Computed values

HISS gives Li<sub>2</sub>Ta<sub>3</sub> (I4/mmm) a density of states within about 0.4 eV of the Fermi level of 0.565 states/eV per atom.

PET-MAD-S 1.6 (machine-learned potential) gives GePtS (P2<sub>1</sub>3) a shear modulus (Hill average) of 76.86 GPa, a Young's modulus (Hill average) of 195.7 GPa, an elastic constant C11 of 273.9 GPa, an elastic constant C12 of 78.42 GPa, an elastic constant C44 of 65.40 GPa and a highest zone-centre vibration of the computed cell of 332.6 cm⁻¹.